According to DFT-r2SCAN, tetragonal Li4AgAuSb2 (101) (P-4m2) has a γ_surf of 0.5 J/m^2.

According to r2SCAN+rVV10, the (10-14) surface of AlGe8As (R3m) (remark: may be polar) has a γ_surf of 1.2 J/m^2.

According to DFT-r2SCAN, hexagonal KYHf3CN4 (21-30) (P63mc) has a γ_surf of 2.2 J/m^2.

At the r2SCAN+rVV10 level, cubic BaPd3Hf4O12 (110) (Im-3) shows a γ_surf of 1.6 J/m^2.